First-principles data

We ran PBEsol+D3(BJ) on silicon replacing indium (SiIn) (site 3 of 4) in In4Se3S [P3m1] (1 of 16 replaced) (remark: doubtful: the moment doesn't fit the electron count, so bands are partly filled on this k-mesh) and found that its net μ_spin per cell is 0.775 μB and its maximum local spin moment is 0.091 μB.

We ran r²SCAN on lead replacing indium (PbIn) in InGaAl2O6 [Cm] (1 of 4 replaced) and found that its net μ_spin per cell is 0.998 μB and its maximum local spin moment is 0.273 μB.

When nitrogen replacing oxygen (N_{O}) (site 6 of 10) in Ta3VO10 [Pm] (dopant: N, 10%) is calculated with GGA-PBE, the net μ_spin per cell is 1 μB and the maximum local spin moment is 0.605 μB.

When a neutral vacant magnesium site (VMg) in h-MgO (32-atom simulation cell) is calculated with r²SCAN, the net μ_spin per cell is 2 μB and the maximum local spin moment is 0.324 μB.

We ran LDA on iodine replacing selenium (ISe) in InGaSSe [R3m] (1 of 7 replaced) (remark: doubtful) and found that its net μ_spin per cell is 0.000 μB and its maximum local spin moment is 0.000 μB.

When antimony replacing titanium (SbTi) in MgB2TiO6 [R-3] (1 of 4 replaced) is calculated with GGA-PBEsol, the net μ_spin per cell is 1 μB and the maximum local spin moment is 0.300 μB.

When the neutral copper interstitial (Cu_{i}) in Al4Se3S [P3m1] (32-atom simulation cell) is calculated with r²SCAN+D3(BJ) (remark: doubtful), the net μ_spin per cell is 0.333 μB and the maximum local spin moment is 0.019 μB.

We ran GGA-PBE on a neutral vacant scandium site (VSc) in α-ScHO2 [Pnma] (32-atom simulation cell) and found that its net μ_spin per cell is 3 μB and its maximum local spin moment is 0.236 μB.

When a neutral Sb vacancy (site 2 of 2) in Bi2Sb2Se3Te3 [Cm] (30-atom cell) is calculated with PBE+D3(BJ) (remark: doubtful), the net μ_spin per cell is 0.216 μB and the maximum local spin moment is 0.019 μB.

We ran GGA-PBEsol on nitrogen replacing oxygen (NO) (next to 1 Ge and 2 Ti) in HfTi2GeO8 [P2/m] (1 of 16 replaced) and found that its net μ_spin per cell is 1 μB and its maximum local spin moment is 0.691 μB.

We ran LDA on a neutral vacant lithium site (VLi) in KLiHfN2 [Pmm2] (30-atom simulation cell) and found that its net μ_spin per cell is 0.956 μB and its maximum local spin moment is 0.093 μB.

When a neutral Hf interstitial in Hf3S5Se [P3m1] (36-atom cell) is calculated with LDA (remark: doubtful), the net μ_spin per cell is 0.004 μB.

We ran GGA-PBEsol on gallium replacing silicon (GaSi) (site 4 of 5) in GeSi5N8 [Pm] (1 of 10 replaced) (remark: doubtful: the moment doesn't fit the electron count, so bands are partly filled on this k-mesh) and found that its net μ_spin per cell is 0.667 μB and its maximum local spin moment is 0.128 μB.

When chlorine replacing selenium (Cl_{Se}) in VSe2 [P-3m1] (1 of 18 replaced) is calculated with LDA (remark: doubtful), the net μ_spin per cell is 0.000 μB.

When bromine replacing sulfur (BrS) (site 2 of 3) in Na2Sr2CS [P-6] (1 of 6 replaced) is calculated with GGA-PBEsol (remark: doubtful: the moment doesn't fit the electron count, so bands are partly filled on this k-mesh), the net μ_spin per cell is 0.558 μB and the maximum local spin moment is 0.015 μB.

When a neutral vacant phosphorus site (VP) in Al2AsP [P-4m2] (32-atom simulation cell) is calculated with rSCAN, the net μ_spin per cell is 1 μB and the maximum local spin moment is 0.051 μB.